## MgGa$_{2}$HfO$_{6}$ (R3, No. 146)
r2SCAN results
cell volume per atom: 10.5 Å^3/atom

## BaCuPS$_{4}$ (I$\bar{4}$, No. 82), under biaxial strain of +4.5% in the (001) plane
PBEsol results
cell volume per atom: 25.4 Å^3/atom